Calculated properties

revTPSS run on NiAgRu6 (space group P-6m2, No. 187) finished: density of states within about 0.2 eV of the Fermi level = 1.506 states/eV per atom
TPSS run on In2AlPSb2 (space group Imm2) finished: theoretical smallest direct gap = 0.231 eV
PET-OMAD-S (machine-learned potential) run on Ge3Si (space group R3m, No. 160), (10-10) in-plane biaxial strain of -3% finished: volume = 21.1 Å³ per atom
PBE run on Zn2As3I (space group C2/c, No. 15), [010] axis strained by +1.5%, remaining dimensions unchanged finished: energy relative to the unstrained cell = 1.088 meV/atom, uniaxial stress, positive in tension = 1.095 GPa
PBEsol run on HfSn3O8 (space group Pmmm) finished: lowest optical phonon at the zone centre (negative if imaginary) = 67.41 cm⁻¹, mean electronic relative permittivity = 4.545, long-wavelength refractive index (mean over directions) = 2.132
PBEsol run on Sn2Si3C2Ge3 (space group R3m), -1.2% biaxial strain in the (0001) plane finished: lattice constant a = 3.696 Å, lattice constant c = 47.40 Å, density = 5.008 g/cm³, mean distance to the nearest neighbour = 2.190 Å, shortest distance from Sn to its first shell of neighbours = 2.168 Å, longest distance from Sn to its first shell of neighbours = 2.251 Å
PBEsol run on Ni3Pt2Fe5 (space group P4/mmm, No. 123), +1% (001) biaxial strain, out-of-plane dimension fixed finished: mean distance to the nearest neighbour = 2.533 Å, shortest distance from Pt to its first shell of neighbours = 2.618 Å, longest distance from Pt to its first shell of neighbours = 2.668 Å
PBE+D3 run on AgLiCO3 (space group P21/c, No. 14), P21 ordering, 83% unlike pairs (remark: doubtful: it includes the strain energy of another functional's geometry) finished: formation energy = -1.33 eV per atom